RuSi3Sr [I4mm, tetragonal] was studied in v2-sregTM, where its density of states within about 0.4 eV of the Fermi level equals 0.489 states/eV per atom.
Ag3LaPt2 [P6/mmm, hexagonal] was studied in SCAN+rVV10, where its density of states within about 0.4 eV of the Fermi level equals 0.319 states/eV per atom.
Within r2SCAN+rVV10, IrCo2Ni [P4/mmm] is found to have a density of states within about 0.4 eV of the Fermi level of 0.838 states/eV per atom, a spin polarisation near the Fermi level of -41.77 % and a largest spin moment on one atom of 2.116 μB.
Within PBEsol, a neutral Au vacancy in La2AuZnSi2 [P-6m2] (24-atom cell) is found to have a density of states within about 0.4 eV of the Fermi level of 0.684 states/eV per atom.
Within PBEsol, cobalt-site nickel in Co4IrZr [F-43m, cubic] (substituted fraction x = 1/16) is found to have a density of states within about 0.4 eV of the Fermi level of 1.282 states/eV per atom, a spin polarisation near the Fermi level of -55.31 %, a net spin moment of the cell of 22.92 μB and a largest spin moment on one atom of 1.503 μB.
C6CrTa5 [P-1, triclinic] was studied in r2SCAN+rVV10, where its density of states within about 0.4 eV of the Fermi level equals 0.296 states/eV per atom, its spin polarisation near the Fermi level equals 10.52 % and its largest spin moment on one atom equals 2.341 μB.
In substituting for Au in Ba2MgAu6Si [R-3m] (1 in 18) was studied in r2SCAN+SOC, where its density of states within about 0.4 eV of the Fermi level equals 0.404 states/eV per atom.
Within HSE06, Ge substituting for Co in Ta2Co [I4/mcm] (1 in 8) is found to have a density of states within about 0.4 eV of the Fermi level of 0.644 states/eV per atom.
A neutral yttrium vacancy in Ir2Mg3Y3Zn [P31m, trigonal] (27-atom simulation cell) was studied in r2SCAN, where its density of states within about 0.4 eV of the Fermi level equals 0.592 states/eV per atom.
Within rVV10, Pt2Se10Sn2Ta [P-3m1, trigonal] is found to have a density of states within about 0.4 eV of the Fermi level of 0.296 states/eV per atom.
Hf substituting for Pu in PuRuB4 [Cmmm] (1 in 4) was studied in LDA (remark: not the ground state), where its density of states within about 0.4 eV of the Fermi level equals 0.745 states/eV per atom, its spin polarisation near the Fermi level equals 61.87 %, its net spin moment of the cell equals 13.19 μB and its largest spin moment on one atom equals 4.015 μB.
A neutral native bismuth interstitial in AgBiCuO4 [Imma, orthorhombic] (28-atom simulation cell) was studied in PBEsol, where its density of states within about 0.4 eV of the Fermi level equals 0.350 states/eV per atom, its net spin moment of the cell equals 0.000 μB and its largest spin moment on one atom equals 0.000 μB.